Computed values

Ni8Cu (I4/mmm) was studied in PET-OMat-S (machine-learned potential), where its isotropic shear modulus μ (Hill approximation) equals 86.00 GPa, its VRH Young's modulus equals 225.5 GPa, its C11 equals 338.2 GPa, its C12 equals 94.07 GPa, its C13 equals 164.6 GPa and its C33 equals 266.1 GPa.
Within HSE06, the (010) surface of RbAuSeS2 (C2/c) (12.4 Å film) is found to have a calculated energy band gap of 2.78 eV.
Within GGA-PBEsol, Hf2Zr3N4 (P-3m1) is found to have a formation energy of -1.71 eV atom⁻¹.
AgGe2P3 (Cc) was studied in r²SCAN, where its lattice constant a equals 6.712 Å, its lattice parameter b equals 11.74 Å, its c-axis lattice parameter equals 6.683 Å, its calculated density equals 4.596 g/cc, its ⟨dNN⟩ equals 2.334 Å and its angle β between the conventional lattice vectors a and c equals 108.2 °.